DFT results

Formula	System	Theory	Remark	Result
Si₀.₅Ge₀.₅/Ge(001) heterojunction with an interfacial Ge or Si atom replaced by Ga	1.55×10¹⁴ per cm²	r2SCAN meta-GGA	the alloy is an ordered stand-in	segregation energy relative to bulk germanium 0.03 eV; bulk-to-interface segregation energy ΔE_seg (Si₀.₅Ge₀.₅ bulk reference) -0.19 eV; transfer energy from bulk Ge to bulk Si₀.₅Ge₀.₅ 0.22 eV
P in place of Si at the interface of Ti3SiC2(0001) on 4H-SiC(0001)	3.05×10¹⁴ per cm²	r2SCAN meta-GGA	the reference site may not be converged; an idealized interface; this method failed its lab check on Si and Ge	interface segregation energy relative to bulk 4H-SiC -1.53 eV; bulk-to-interface segregation energy ΔE_seg (Ti₃SiC₂ bulk reference) 1.23 eV; partition energy, bulk Ti₃SiC₂ minus bulk 4H-SiC -2.76 eV
Mg-for-Ga substitution at the Pt/GaAs interface, Pt(001) on GaAs(001)	1.56×10¹⁴ per cm²	r2SCAN meta-GGA	the reference site may not be converged; an idealized interface; this method failed its lab check on Si and Ge	bulk-to-interface segregation energy ΔE_seg (GaAs bulk reference) -0.57 eV
In in place of Ge or Si at the interface of Si on Si0.75Ge0.25(001)	1.66×10¹⁴ per cm²	r2SCAN meta-GGA	the alloy is an ordered stand-in	bulk-to-interface segregation energy ΔE_seg (Si₀.₇₅Ge₀.₂₅ bulk reference) -0.03 eV; segregation energy relative to bulk silicon -0.16 eV; partitioning energy (bulk Si minus bulk Si₀.₇₅Ge₀.₂₅) 0.13 eV
Sn in place of Si at the interface of MoSi2(110) on Si(111)	1.95×10¹⁴ per cm²	HSE06 hybrid DFT	a nearly equal site gives another shift; the contact is strongly strained; an idealized interface; the same calculation in r2SCAN failed its lab check	segregation energy relative to bulk silicon -0.49 eV; bulk-to-interface segregation energy ΔE_seg (MoSi₂ bulk reference) -2.27 eV; transfer energy from bulk Si to bulk MoSi₂ 1.78 eV
Sn substituting for Ge or Si at the interface of Ge grown on Si₀.₂₅Ge₀.₇₅(001)	1.59×10¹⁴ per cm²	HSE06 hybrid DFT	the alloy is an ordered stand-in	bulk-to-interface segregation energy ΔE_seg (Si₀.₂₅Ge₀.₇₅ bulk reference) -0.01 eV; segregation energy relative to bulk germanium -0.01 eV; partitioning energy (bulk Ge minus bulk Si₀.₂₅Ge₀.₇₅) 0.00 eV; shift of ΔEv and ΔEc (Ge − Si₀.₂₅Ge₀.₇₅) 0.00 eV
Ga substituting for Si at the Si(110)/SiO₂ interface (graded model)	1.59×10¹⁴ per cm²	HSE06 hybrid DFT	an idealized interface; this method failed its lab check	segregation energy relative to bulk silicon -0.15 eV
As in place of Si at the interface of SiO2 on Si(001), model with a dimer	0.84×10¹⁴ per cm²	r2SCAN meta-GGA	an idealized interface; this method failed its lab check	segregation energy relative to bulk silicon -0.21 eV
thallium substituted for germanium or silicon at the interface of Si₀.₅Ge₀.₅ grown on Si(001)	0.84×10¹⁴ per cm²	r2SCAN meta-GGA	the alloy is an ordered stand-in	segregation energy relative to bulk silicon -0.20 eV; bulk-to-interface segregation energy ΔE_seg (Si₀.₅Ge₀.₅ bulk reference) 0.07 eV
interstitially incorporated Cl at the TiSi₂(111)/Si(001) interface, TiSi₂ in the C54 phase	1.12×10¹⁴ per cm²	r2SCAN meta-GGA	another sort of site lies lower; a lone dopant may differ; an idealized interface; this method failed its lab check	segregation energy relative to bulk silicon -2.83 eV; E_seg (bulk C54-TiSi₂ → interface) -4.91 eV; dopant partitioning energy, C54-TiSi₂ relative to Si 2.08 eV; n-SBH shift relative to the undoped interface 0.05 eV
InAs/GaSb(001) heterostructure with an interfacial Sb atom replaced by Te	1.33×10¹⁴ per cm²	r2SCAN meta-GGA	-	bulk-to-interface segregation energy ΔE_seg (GaSb bulk reference) -0.18 eV
Pd substituting for Ni at the NiSi₀.₅Ge₀.₅(010)/Si₀.₅Ge₀.₅(001) interface	1.62×10¹⁴ per cm²	r2SCAN meta-GGA	an idealized interface; this method failed its lab check	bulk-to-interface segregation energy ΔE_seg (NiSi₀.₅Ge₀.₅ bulk reference) -0.26 eV; n-SBH shift relative to the undoped interface -0.02 eV
Se substituting for Ge or Si at the Ge/Si(111) heterointerface	1.95×10¹⁴ per cm²	HSE06 hybrid DFT	-	segregation energy relative to bulk silicon 0.02 eV; segregation energy relative to bulk germanium -0.16 eV; E(impurity in Ge) − E(impurity in Si) 0.18 eV
substitutional Mg on the Si site at the GaP/Si(001) interface	1.69×10¹⁴ per cm²	r2SCAN meta-GGA	-	segregation energy relative to bulk silicon -1.33 eV; change in the band offsets of GaP relative to Si 0.47 eV
boron substituted for germanium or silicon at the interface of Si₀.₅Ge₀.₅ grown on Si(111)	1.95×10¹⁴ per cm²	HSE06 hybrid DFT	the alloy is an ordered stand-in	segregation energy relative to bulk silicon -0.29 eV; bulk-to-interface segregation energy ΔE_seg (Si₀.₅Ge₀.₅ bulk reference) 0.07 eV; transfer energy from bulk Si to bulk Si₀.₅Ge₀.₅ -0.36 eV
Si-site B at the interface of TiSi₂(010) (C54 structure) with silicon (001)	1.35×10¹⁴ per cm²	r2SCAN meta-GGA	another sort of site lies lower; the contact is strongly strained; the reference site may not be converged; an idealized interface; this method failed its lab check	segregation energy relative to bulk silicon -1.00 eV; E_seg (bulk C54-TiSi₂ → interface) -1.92 eV; dopant partitioning energy, C54-TiSi₂ relative to Si 0.92 eV
Al substituting for Si at the Pt₂Si(001)/Si(001) interface	1.69×10¹⁴ per cm²	r2SCAN meta-GGA	the contact is strongly strained; an idealized interface; this method failed its lab check	segregation energy relative to bulk silicon -1.29 eV; bulk-to-interface segregation energy ΔE_seg (Pt₂Si bulk reference) 0.04 eV; transfer energy from bulk Si to bulk Pt₂Si -1.34 eV
substitutional Sb at the SiO₂/Si(001) interface, Si site, rough interface model	1.69×10¹⁴ per cm²	r2SCAN meta-GGA	an idealized interface; this method failed its lab check	segregation energy relative to bulk silicon -0.08 eV
AlAs/GaAs(001) heterostructure with an interfacial As atom replaced by Se	0.78×10¹⁴ per cm²	r2SCAN meta-GGA	-	bulk-to-interface segregation energy ΔE_seg (GaAs bulk reference) -0.07 eV; bulk-to-interface segregation energy ΔE_seg (AlAs bulk reference) 0.04 eV
Si_Ga substitutional defect at the interface between NiAl(001) and GaAs(001)	1.56×10¹⁴ per cm²	r2SCAN meta-GGA	the reference site may not be converged; a lone dopant may differ; an idealized interface; this method failed its lab check on Si and Ge	bulk-to-interface segregation energy ΔE_seg (GaAs bulk reference) -0.76 eV
interstitial F at the SiO₂/Si(110) interface, graded model	0.8×10¹⁴ per cm²	r2SCAN meta-GGA	another sort of site lies lower; a nearly equal site gives another shift; an idealized interface; this method failed its lab check	segregation energy relative to bulk silicon -1.79 eV; upward shift of the SiO₂ band edges relative to silicon caused by the dopant 0.12 eV
Zr dopant on the interfacial Ni site of the NiSi(001)/Si(001) contact	1.12×10¹⁴ per cm²	HSE06 hybrid DFT	another sort of site lies lower; the contact is strongly strained; an idealized interface; the same calculation in r2SCAN failed its lab check	bulk-to-interface segregation energy ΔE_seg (NiSi bulk reference) -2.63 eV
interfacial tin impurity on silicon lattice sites, Sc₃Si₅(11-20) on Si(001)	1.12×10¹⁴ per cm²	r2SCAN meta-GGA	an idealized interface; this method failed its lab check	segregation energy relative to bulk silicon -0.65 eV; bulk-to-interface segregation energy ΔE_seg (Sc₃Si₅ bulk reference) -0.45 eV; transfer energy from bulk Si to bulk Sc₃Si₅ -0.19 eV; n-SBH shift relative to the undoped interface 0.06 eV
S impurity on a mixed (Ge,Si) site at the interface between CoSi₂(001) and Si₀.₅Ge₀.₅(001)	0.81×10¹⁴ per cm²	r2SCAN meta-GGA	another sort of site lies lower; a nearly equal site gives another shift; the contact is strongly strained; an idealized interface; this method failed its lab check	bulk-to-interface segregation energy ΔE_seg (Si₀.₅Ge₀.₅ bulk reference) -1.85 eV; bulk-to-interface segregation energy ΔE_seg (CoSi₂ bulk reference) -1.02 eV